First-principles data

- Mo3Te5Se, sheet: Stillinger-Weber (force field) (remark: doubtful: the cell and its end members may not have kept one structure) mixing energy relative to isostructural MoTe₂ and MoSe₂ sheets 9.566 meV/atom
- ZrPtSe4, sheet: HSE06 electron affinity (EA) 4.6 eV